Q: What does DFT-HSE06 give for tetragonal Au$_{2}$GaAlSe$_{4}$ in I-4?
A: The computed smallest direct gap is 0.73 eV, the computed band gap in the presence of spin-orbit coupling is 0.67 eV and the computed smallest same-k valence-to-conduction gap with SOC is 0.67 eV.